AcZn3N3 [P63/m]; HSE06; energy of formation: -0.35 eV/atom
K2AuSb [Cmcm]; r2SCAN+rVV10; energy of formation: -0.58 eV/atom